First-principles data

* dissociative electron attachment to gas-phase Ir(CO)(PH3) producing Ir(CO)⁻ and PH3: r2SCAN-D4//ωB97X-D3(BJ) (remark: not checked against measurements; includes a large, rough spin-orbit shift) reaction threshold energy from thermochemistry at 0 K 0.57 eV